DFT results

compound & space group & method & remark & mixing enthalpy with respect to Pmmm RbKPdBr$_{4}$ and Pmmm RbKPdCl$_{4}$ [meV per atom] \\
\hline
RbKPdBrCl$_{3}$ & Pm & MS2 & doubtful: it includes the strain energy of another functional's geometry & 0.819 \\